Calculated properties

Crystal & Space group & System & Functional & Average volume per atom [A^3/atom] \\
\hline
In2AlGaP2Sb2 & Cm & - & PET-OMAD-S (machine-learned potential) & 26.8 \\
tetragonal VRuNi2 & P4/mmm & - & MACE-MPA-0 (machine-learned potential) & 12.1 \\
monoclinic ordered In0.5Ga0.5Y2N3 & Cm & - & DFT-r2SCAN & 15.9 \\
rhombohedral Sr4Te3 & R-3m & P = 1 GPa & LC-ωPBE & 39.4 \\
Cd3Zn2Se2Te3 & Imm2 & -1% biaxial strain in the (010) plane & HSE12+SOC & 29.6 \\
monoclinic ordered Al0.5In0.5GaNAs & Pm & - & DFT-HSE06 & 17.3 \\
hexagonal ScCu2In3 & P6/mmm & - & DFT-PBEsol & 19.4 \\
rhombohedral Pd3TeSe & R3 & - & PET-OMat-S (machine-learned potential) & 20.6 \\